{"formula": "Ba3SrBe2As4", "sg": "Cm", "xc": "PBEsol", "calculated energy gap [eV]": 0.00}
{"formula": "Fe2Zn2OSe3", "sg": "C222", "xc": "PBEsol+DMFT", "calculated energy gap [eV]": 0.00}
{"formula": "Cd3STe2", "sg": "Cmc21", "case": "on the lattice of Hg3STe2", "xc": "HISS", "calculated energy gap [eV]": 2.01}
{"formula": "AlAg2La2", "sg": "Immm", "case": "in the Ca2Ag2Al lattice", "xc": "PBEsol+U", "calculated energy gap [eV]": 0.00}